First-principles data

ordered In0.25Al0.75P [P-43m], substitutional tungsten impurity at the indium site, ordered alloy
functional: r²SCAN
remark: this charge state isn't settled
closest tungsten–phosphorus distance, charge state 0: 2.39 Å
W dopant offset from the lattice site at q = 0: 0.00 Å